With PBEsol, we obtain for MgCdZnS₃ in No. 186 a bulk modulus B_0 of 64 GPa.
Calculations on Cr8Al3C in P422 with LDA (remark: doubtful: it includes the strain energy of another functional's geometry) yield an E_form of 0.31 eV per atom.